Simulation summary

| Compound | Space group | Theory | Remark | Relative energy E_rel (reference: F-43m structure) [meV per atom] |
|---|---|---|---|---|
| ZrAuGa | P63mc | sX-LDA | doubtful: it includes the strain energy of another functional's geometry | -89.86 |
| Cu-In-Sn compound CuInSn | R-3m, no. 166 | r²SCAN | doubtful | 2.09 |
| HfPtGe (hafnium platinum germanide) | P-62m, no. 189 | PET-MAD-S 1.6 (machine-learned potential) | - | 150.0 |
| TiPtSi (titanium platinum silicide) | P6₃mc, no. 186 | HSE06 | doubtful: it includes the strain energy of another functional's geometry | 54.01 |
| ZrPdSn | P63/mmc | WC | doubtful: it includes the strain energy of another functional's geometry | 103.3 |